1. S5Se2TeZn8 (P-42m, no. 111): DFT (r2SCAN) high-frequency dielectric constant ε_∞ (r2SCAN) 5.99
2. BiLaO12Ta2Y2 (P2/c, no. 13): DFT (r2SCAN) high-frequency dielectric constant ε_∞ (r2SCAN) 4.56